Calculated properties

LaAuGa (#62) / r2SCAN / mean Bader atomic volume of lanthanum 22.3 Å^3 / mean Bader atomic volume of gold 28.0 Å^3 / mean Bader atomic volume of gallium 19.7 Å^3
MnTi₂S₆ (#12) / r2SCAN+rVV10 / mean Bader atomic volume of manganese 8.9 Å^3 / mean Bader atomic volume of titanium 8.6 Å^3 / mean Bader atomic volume of sulfur 24.8 Å^3